Simulation summary

hybrid DFT (HSE06) gives CNS$_{2}$F$_{5}$ (space group P$\bar{1}$) a theoretical least direct gap of 4.52 eV. AMSET in r2SCAN with spin-orbit coupling gives beta-PbO (temperature: 300, carriers: electrons, doping: 19) a Seebeck coefficient with 10¹⁹ electrons per cm³ at 300 K by AMSET of -262 μV/K. DFT (r2SCAN) gives Zr$_{3}$Ir$_{2}$Au$_{4}$ (space group C2/m) a volume of 18.2 Å³/atom. DFT (r2SCAN) predicts that the (110) surface of Zr2VAl3 (space group P4/mmm) has a work function of 3.89 eV. DFT (r2SCAN) gives NaPt4Si3 (space group P4/mmm) a density of 11.44 g/cm³, an energy above competing phases of 14 meV/atom, a cohesive energy of 5.45 eV/atom and a states at Fermi level of 0.29 per eV per atom. DFT (r2SCAN) gives the (1 0 0) facet of La$_{2}$SiC (space group I$\bar{4}$2d) a surface energy of 0.85 J/m2. DFT (r2SCAN) gives the (010) surface of TbCo2P (space group Pnma) (no spin) a work function of 3.96 eV. DFT (r2SCAN) gives Ti$_{2}$Pb$_{2}$C (space group R$\bar{3}$m) a net moment of 0.07 μB/atom. r2SCAN+rVV10 gives CaCuBi (space group P6$_{3}$/mmc) an energy of formation of -0.57 eV/atom. DFT (r2SCAN) predicts that the (01$\bar{1}$3) facet of Zr$_{2}$PO$_{2}$ (space group P$\bar{3}$m1) has a surface energy of 0.90 J/m2. r2SCAN+U predicts that the (0001) surface of Zn2Ni3O8 (space group R-3m) (on: cation) has an adsorption energy of H2O on a metal or metalloid ion of -0.82 eV, an adsorption energy of NH3 on a metal or metalloid ion of -1.19 eV and an adsorption energy of H2O on a metal or metalloid ion less that of NH3 of 0.37 eV. G0W0@HSE06 predicts that K6NiPtH2S4O12Cl4 (space group Cm) (start: HSE06) has a least direct gap by G0W0 from HSE06 of 5.20 eV and an excess of the least direct gap over the band gap by G0W0 from HSE06 of 0.11 eV. r2SCAN+rVV10 gives KBa2Si (space group Cmcm) an energy of formation of -0.19 eV/atom. DFT (r2SCAN) predicts that Ba3Nd2Ag2O5Te2 (space group Cmc21) (remark: 4f levels left out) has a theoretical band gap of 2.09 eV. band alignment in G0W0 (on r2SCAN's bands) gives the (3 1 1) facet of Pb$_{2}$TiO$_{6}$ (space group Pbcn) an ionisation energy by G0W0 of 8.57 eV and an electron affinity by G0W0 at the most stable face of 6.59 eV. DFT (r2SCAN) predicts that Hf$_{2}$TiO$_{6}$ (space group C2/c) has a net moment of 0.00 μB/atom.